DFT results

BaSr2Te3 (P-3m1) / r2SCAN+rVV10 / mean on site force constant (Ba) 65 N/m / mean on site force constant (Sr) 61 N/m / mean on site force constant (Te) 62 N/m